| crystal | case | functional | remark | result |
|---|---|---|---|---|
| gas-phase dissociation SiH2(OMe) → SiH2 + OCH3 | - | r2SCAN-D4//ωB97X-D3(BJ) | not checked against measurements | bond dissociation energy at 0 K 3.83 eV |
| α-PbO₂-type TiO₂ supercell of 8 formula units with 1 Ti replaced by Zn and another 2 by Sb | relaxed to zero stress, lowest-energy configuration sampled | DFT (LDA) | the same calculation in r2SCAN+rVV10 missed its lab check; these methods wrongly put other TiO2 phases below rutile; the α-PbO2-type cell's phonons weren't tested | ΔE_tot w.r.t. the rutile-type phase -28.9 meV per formula unit |
| homonuclear pair of neutral iron atoms in isolation | lowest electronic state found, unrestricted calculation | scalar-relativistic CCSD(T) | unlike r2SCAN's | net unpaired electron count at an internuclear distance of 0.35 Å 0.00; net unpaired electron count at an internuclear distance of 1.2 Å 2; net unpaired electron count at an internuclear distance of 1.3 Å 0.00 |
| reaction CoCp2* + H* → Co(Cp)* + CpH* on Al/Co-terminated CoAl(110) | - | optB88-vdW//rev-vdW-DF2 | the same calculation in rev-vdW-DF2 missed its lab check; the program warned about an electronic state; the path may rise further; a lower path, on which other bonds change too, may exist; only an estimate, as no saddle converged | E_act vs. separately adsorbed reactants 1.45 eV |
| magnesium-doped wurtzite ZnO (33.3% of cation sites) | (0001) film, biaxial strain ε = -1%, one quasi-random cation arrangement in a Zn₃₂Mg₁₆O₄₈ cell | DFT-PBEsol | not checked against measurements | ε⊥^S (static, E ⊥ c) 7.86; ε∥(0) for E ∥ c at fixed strain 8.74 |
| skutterudite-type NiP₃ | r2SCAN-optimized geometry | hybrid DFT (HSE06) | - | product of bulk resistivity and electron mean free path, ρ₀λ, for constant mean free path 21.6 ×10⁻¹⁶ Ω m² |
| NH₃* dissociation to NH₂* + H* on F/Mo(110) with 7.1 F atoms/nm² | supercell area of 1.12 nm² | rev-vdW-DF2 | not checked against measurements | surface reaction energy ΔE, each adsorbate in its own cell -0.36 eV |
| AlMe2(OiPr) adsorbed on bare TiN(100) | undissociated, 0.86 molecules/nm² | r2SCAN+rVV10 | - | shortest O(adsorbate)-Ti(surface) bond length 2.10 Å; shortest Al(adsorbate)-N(surface) bond length 1.92 Å; largest change in aluminum-oxygen bond length on adsorption 0.092 Å; largest change in aluminum-carbon bond length on adsorption 0.047 Å; largest change in carbon-hydrogen bond length on adsorption 0.011 Å |